First-principles data

Co$_3$GeSi$_2$ (#191)
functional: DFT-r2SCAN
ρ$_{calc}$: 6.73 g/cm3
ΔE vs. competing phases: 98 meV per atom
E$_{coh}$: 4.80 eV atom⁻¹
D(E$_F$): 0.29 per eV per atom

Tl2TeS3 (Pnma)
functional: r²SCAN+rVV10
G: 9 GPa
Young's modulus E: 25 GPa

Sc$_{31}$CrAg$_{32}$ (#229)
functional: DFT-PBEsol
G: 32 GPa
Young's modulus E: 85 GPa

Fe$_3$Al$_2$Ge (#12), (310) surface plane
functional: r²SCAN+rVV10
work function φ: 4.5 eV

K$_2$Ga$_4$O$_7$ (#162), neutral missing oxygen atom
functional: r²SCAN+rVV10
change in net magnetic moment per vacancy: 0.00 μ_B

LiBeBO$_3$ (#2)
functional: r²SCAN+rVV10
electron density-of-states effective mass: 0.67 m_e
valence-band DOS effective mass: 12.14 m_e
closest approach in energy of the next band to the lowest conduction band in the vicinity of the CBM: 0.57 eV
smallest principal value of the conduction-band effective mass tensor: 0.43 m_e
electron effective mass in the heaviest direction: 0.97 m_e
energy separation between the CBM and the opposite-spin conduction band edge: 0.00 eV

In$_{31}$GeN$_{32}$ (#221)
functional: DFT-r2SCAN
net magnetic moment μ: 0.0 μB/atom

HfZr$_3$O$_8$ (#1)
functional: DD-r²SCANH with spin-orbit coupling
excess of the smallest direct bandgap over the fundamental bandgap at the DD-r2SCANH level: 0.05 eV